DFT results

Within AM05, the rhombohedral ordered Ga₀.₅Al₀.₅As₀.₅Sb₀.₅(112̄0) surface in R3m, #160 (6.4 Å film) is found to have an ionization energy of 4.80 eV.